Computed values

We ran r2SCAN on the (100) surface of Sc-Ru-In compound Sc2RuIn (space group P4/mmm, no. 123) (half a layer of Sc termination above RuIn) and found that its surface energy is 1.88 J/m². We ran r2SCAN on the (201) surface of Ba-Au-Ga compound BaAuGa (space group P2_13, no. 198) (Au termination above Au and BaGa) and found that its surface energy is 0.72 J/m². When the (110) surface of strontium tungsten oxide Sr3WO6 (space group C2/m, no. 12) (half a layer of Sr termination above O) is calculated with r2SCAN, the surface energy is 0.96 J/m². We ran r2SCAN+rVV10 on the ordered Rb0.5Li0.5Br (130) surface (space group Cmcm, no. 63) (Li termination above Rb) and found that its surface energy is 0.23 J/m².